Crystal	Case	Functional	Remark	Surface energy σ [J m⁻²]
perovskite BaHfS3	(001) facet, 10.4 Å slab	GGA-PBEsol	doubtful: the cells may differ in a second way, such as a distortion that only some of them made, so their differences needn't come from the stated change	0.66